DFT results

According to r2SCAN+rVV10, NaCl-type NaI(100)/cubic PbTe(100) has a work of separation (WoS) of 0.451 J/m^2, a minimum interfacial distance of 3.24 Å and an interface dipole (ID) of -0.443 eV.

At the r2SCAN+rVV10 level, P63/mmc BN(0001) on P63/mmc Al5C3N(0001) shows a work of separation (WoS) of 0.380 J/m^2, a minimum interfacial distance of 3.39 Å and an interface dipole (ID) of -0.312 eV.

At the r2SCAN+rVV10 level, P63mc GaN(10-10) on I-42m Zr3GeO8(001) shows a work of separation (WoS) of 1.44 J/m^2, a minimum interfacial distance of 1.92 Å and an interface dipole (ID) of -0.218 eV.

According to r2SCAN+rVV10, NaCl-type NaI(110)/orthorhombic CsS(011) has a work of separation (WoS) of 0.252 J/m^2, a minimum interfacial distance of 2.87 Å and an interface dipole (ID) of 1.19 eV.

At the r2SCAN+rVV10 level, face-centered cubic Pt(111)/hexagonal TaB2(0001), lattice match 3 shows a work of separation (WoS) of 6.04 J/m^2, a minimum interfacial distance of 2.51 Å and an interfacial contact potential of 0.895 eV.

At the r2SCAN+rVV10 level, tetragonal Bi2O2Se(101)/rhombohedral SbI3(0001) shows a work of separation (WoS) of 0.242 J/m^2, a minimum interfacial distance of 3.39 Å and an interface dipole (ID) of 0.00498 eV.

At the r2SCAN+rVV10 level, cubic LiCl(100)/rhombohedral NaInS2(10-14) shows a work of separation (WoS) of 0.234 J/m^2, a minimum interfacial distance of 2.65 Å and an interface dipole (ID) of -0.330 eV.

According to r2SCAN+rVV10, orthorhombic perovskite KNbO3(010)/monoclinic BiScO3(010) has a work of separation (WoS) of 1.75 J/m^2 and a minimum interfacial distance of 2.02 Å.